Computed values

According to r²SCAN, tetragonal ScRh2Si2 (101) (space group I4/mmm, tetragonal) (outermost layer Sc, subsurface Rh) has a WF of 3.2 eV.

According to r2SCAN+rVV10, the (101) surface of Sc4GeTe4 (space group C2/m) (ending in Sc4GeTe4 over Sc4GeTe4) has a WF of 4.6 eV.

According to r²SCAN, tetragonal YPd2Si2 (103) (space group I4/mmm, tetragonal) (outermost layer Pd, subsurface Si) has a WF of 4.1 eV.

According to r²SCAN, tetragonal Li4NbO4 (121) (space group I4/m, tetragonal) (outermost layer Li, subsurface 2 O) has a WF of 1.7 eV.

At the r²SCAN level, tetragonal Pd3Pt2Ag (101) (space group P4/mmm, tetragonal) (outermost layer Pd (out of PdPt), subsurface Pt (out of PdPt) and PdAg) shows a WF of 5.0 eV.

According to r²SCAN, cubic CaPd4Ag (111) (space group F-43m, cubic) (outermost layer 3 Pd, subsurface Ca) has a WF of 5.1 eV.

According to r²SCAN, trigonal Ti10Si7 (0001) (space group P-31m, trigonal) (outermost layer a half-occupied layer of Ti2Si, subsurface 3 Si) has a WF of 4.0 eV.

According to r²SCAN, τ-Co20Al3B6 (100) (outermost layer a half-occupied layer of Al, subsurface B) has a WF of 4.6 eV.

At the r²SCAN level, hexagonal YMgIn (10-10) (space group P-62m, hexagonal) (outermost layer In, subsurface Y) shows a WF of 4.0 eV.

According to r²SCAN, NaCl-type thulium monoarsenide (110) (outermost layer a half-occupied layer of TmAs, subsurface TmAs) has a WF of 4.1 eV.

At the r²SCAN level, orthorhombic Ca2PdAuAl4 (100) (space group Amm2, orthorhombic) (outermost layer a half-occupied layer of CaAu, subsurface Al) shows a WF of 3.1 eV.

At the r²SCAN level, tetragonal Gd5Au2Sb (001) (space group I4/mcm, tetragonal) (outermost layer Sb, subsurface 2 Gd) shows a WF of 4.4 eV.